{"formula": "tetragonal TlCrF3", "sg": "P4/mmm, No. 123", "case": "on the lattice of KCrF3", "xc": "DFT (PBEsol)", "D(E) averaged from about 0.4 eV below to about 0.4 eV above E_F [states/eV per atom]": 0.213, "spin polarization P close to the Fermi level [%]": 94.58, "maximum spin magnetic moment on a single atom [Bohr magnetons]": 3.148}
{"formula": "w-aluminum nitride", "case": "on the lattice of GaN", "xc": "SevenNet-0 (machine-learned potential)", "min. optical phonon freq. at Γ (imag. as negative) [cm-1]": 229.8}